Calculated properties

A Nb atom occupying a Se lattice site (NbSe) in nickel(II) selenate (Cmcm) (substitution level 1/6) was studied in PBEsol+U, where its total magnetic moment per cell equals 11 μ_B and its maximum local spin moment equals 1.744 μ_B.
AgC2O2 (P21/c) was studied in hybrid DFT (HSE06), where its calculated widest band gap in the vicinity of the Fermi level equals 3.101 eV and its calculated electronic gap between occupied and empty levels equals 3.101 eV.
The (101) surface of Ti4Ru5Ge (P4/mmm) (11.9 Å film) was studied in SevenNet-l3i5 (machine-learned potential), where its surface energy equals 2.12 J/m2.
Within MS-B86bl, the (11-20) face of ordered In0.75Al0.25Sb (P3m1) (d_slab = 4.5 Å) is found to have an ionization energy of 5.06 eV.
MnFeCo3Pd3 (C2/m) was studied in DFT (PBEsol), where its density of states N(E) averaged over approximately E_F ± 0.4 eV equals 1.045 states/eV per atom, its spin polarization P close to the Fermi level equals -40.66 % and its maximum local spin moment equals 3.345 μ_B.
Within hybrid DFT (HSE06), W2Ir3Co3 (P-6m2) is found to have a density of states N(E) averaged over approximately E_F ± 0.4 eV of 0.311 states/eV per atom, a spin polarization P close to the Fermi level of -18.38 % and a maximum local spin moment of 1.767 μ_B.
Within DFT (r2SCAN), the (101) surface of Zr4CoPd (P4/mcc) (6.2 Å film) is found to have a density of states N(E) averaged over approximately E_F ± 0.2 eV of 1.027 states/eV per atom.
Within hybrid DFT (HSE06), a Sb atom occupying an As lattice site (SbAs) (site 4 of 7) in ordered InP0.125As0.875 (Cm) (substitution level 1/21) is found to have a calculated widest band gap in the vicinity of the Fermi level of 0.363 eV and a calculated electronic gap between occupied and empty levels of 0.363 eV.
Within DFT (r2SCAN), the (110) face of Nb5Mo3 (P4/mmm) (d_slab = 4.5 Å) is found to have a surface energy of 2.62 J/m2.
Within DFT (r2SCAN), ScNi4Pt (Cmmm) is found to have a mean bond length at the Pt site for 6-fold coordination of 2.492 Å.
Within DFT (r2SCAN), the (100) face of manganese aluminum (Pmma) (d_slab = 8.5 Å) (remark: doubtful) is found to have a workfunction of 4.63 eV.
Within r²SCAN+rVV10, a Cu atom occupying a Si lattice site (CuSi) in HfPtSi (Pnma) (substitution level 1/8) is found to have a substitution energy of 1.80 eV.
Within r²SCAN+rVV10, a N atom occupying an O lattice site (NO) in H2Cu3O2F4 (P21/c) (substitution level 1/8) (remark: not the ground state; doubtful: it includes the strain energy of another functional's geometry) is found to have a substitution energy of 3.65 eV.
Sc5As4Se (Immm) was studied in hybrid DFT (HSE06), where its calculated band gap equals 0.00 eV.
Mg7Pd2Ag (P3m1) was studied in MACE-MPA-0 (machine-learned potential), where its polycrystalline shear modulus in the Voigt-Reuss-Hill approximation equals 19.04 GPa, its Hill-averaged Young's modulus equals 50.29 GPa, its second-order elastic constant C11 equals 77.80 GPa, its second-order elastic constant C12 equals 43.84 GPa, its second-order elastic constant C13 equals 27.21 GPa and its second-order elastic constant C33 equals 72.12 GPa.
Neutral F at an interstitial site (F_i) in disodium peroxide (Cmce) (32-atom host supercell) was studied in DFT (PBEsol), where its total magnetic moment per cell equals 0.995 μ_B and its maximum local spin moment equals 0.093 μ_B.
BiGaO3 (P21/c) was studied in r²SCANh, where its calculated widest band gap in the vicinity of the Fermi level equals 4.255 eV and its calculated electronic gap between occupied and empty levels equals 4.255 eV.
Within DFT (r2SCAN), a neutral Sr interstitial in SrPd4Si2 (P42/mnm) (28-atom cell, from the pure elements) (remark: doubtful: the cell, or its vacuum, may be too small for this result) is found to have an energy of formation of 3.26 eV.
Ni3PtCu12 (Im-3m) was studied in PET-OMat-S (machine-learned potential), where its polycrystalline shear modulus in the Voigt-Reuss-Hill approximation equals 56.43 GPa, its Hill-averaged Young's modulus equals 151.8 GPa, its highest Gamma-point phonon wavenumber of the calculated cell equals 250.6 cm^-1, its enthalpy of mixing ΔH_mix from the Pm-3m end members PtCu3 and NiCu3 equals 5.799 meV atom⁻¹, its Hill-averaged Poisson ratio equals 0.345 and its v_L (polycrystal) equals 4.903 km s⁻¹.
Within DFT (r2SCAN), a neutral Rh-on-P antisite defect (RhP) in LaRh2P2 (P3221) (pure-element reservoirs, 30-atom supercell) is found to have an energy of formation of 2.20 eV.
A neutral O interstitial in Hf2TiInN (P4/mmm) (30-atom cell, from the pure elements) was studied in DFT (PBEsol) (remark: doubtful), where its energy of formation equals -3.55 eV.
The (10-10) face of Fe3Co2Pt (P-3m1) (d_slab = 10.5 Å) was studied in PBEsol+DMFT, where its maximum PM-phase persistent d-shell moment equals 2.707 μ_B and its maximum short-time (τ = 0) d-shell moment equals 2.874 μ_B.
The (110) face of MoMnAs (F-43m) (d_slab = 5.9 Å) was studied in PET-OMat-S (machine-learned potential), where its surface energy equals 1.84 J/m2.
Within DFT (r2SCAN), a neutral Sb vacancy (next to 3 Ga and 1 In) in In2Ga3PSb4 (Cm) (30-atom cell) is found to have a mean outward displacement of first-shell atoms from the defect site of -0.713 Å and a largest displacement of a host atom of 2.869 Å.
Within DFT (r2SCAN), Sn4S3Se3Te2 (Pm) is found to have a density of states N(E) averaged over approximately E_F ± 0.4 eV of 0.182 states/eV per atom.
Within GW (G0W0@r²SCAN), MgCd3Te4 (Amm2) is found to have a calculated widest band gap in the vicinity of the Fermi level of 1.777 eV and a calculated electronic gap between occupied and empty levels of 1.777 eV.
Within DFT (PBEsol), the (001) surface of Sr4RhPt (C2/c) (11.1 Å film) is found to have a workfunction of 2.69 eV.
MnPd6Bi (P4/mmm) was studied in DFT (PBEsol), where its density of states N(E) averaged over approximately E_F ± 0.4 eV equals 0.674 states/eV per atom, its spin polarization P close to the Fermi level equals 10.81 % and its maximum local spin moment equals 3.990 μ_B.
ZrNbV4 (F-43m) was studied in DFT (LDA), where its density of states N(E) averaged over approximately E_F ± 0.4 eV equals 1.564 states/eV per atom.
A neutral Zn-site vacancy (VZn) in Sc4AgZn2Al (R-3m) (pure-element reservoirs, 32-atom supercell) was studied in r²SCAN+D3(BJ)-ATM, where its energy of formation equals 1.76 eV.
Within DFT (PBEsol), a neutral S-on-Se antisite in NaSeAsS (Cc) (32-atom cell, from the pure elements) is found to have an energy of formation of -0.10 eV.
A neutral S vacancy (site 2 of 3) in Pb2SSe (Cm) (36-atom cell, from the pure elements) was studied in DFT (PBEsol), where its energy of formation equals 2.23 eV.